DFT results

| Crystal | Symmetry | Case | Method | Remark | Mean distance from Si to 2 O neighbours (for the defect's Si) [Å] |
|---|---|---|---|---|---|
| low quartz (silicon(IV) oxide) | - | interstitial Si, defect charge +4, C1 point symmetry | HSE06 at r²SCAN's lattice | further local modes may be missing | 1.571 |
| monoclinic HfO2 | P21/c | Ba on Hf's site next to Si on Hf's site, charge -2, C1 symmetry | PBEsol at r²SCAN's lattice | - | 1.672 |